amorphous InGaO_x (In/Ga = 3/1), O atom (bonded to 4 In; 3.91 Å from the defect) at interstitial H (charge +1; as a hydroxyl; nearest metals In at 2.4 Å, Ga at 2.6 Å, In at 2.7 Å, In at 2.9 Å and Ga at 3.2 Å)
functional: r²SCAN
remark: such values missed their lab check; a learned potential made the glass
quadrupole coupling C_Q of ¹⁷O: 2.08 MHz
field-gradient asymmetry η: 0.35

melt-quenched amorphous InGaZnO4 (quench rate 270 K/ps), O atom (bonded to 1 In, 2 Ga and 1 Zn; 3.67 Å from the defect) at interstitial H (charge -1; as H on metal; nearest metals Zn at 1.7 Å, In at 1.8 Å, Ga at 3.0 Å, Zn at 3.0 Å and Ga at 3.5 Å)
functional: r²SCAN
remark: such values missed their lab check; a learned potential made the glass; usually not the lowest form at this charge
quadrupole coupling C_Q of ¹⁷O: 3.48 MHz
field-gradient asymmetry η: 0.64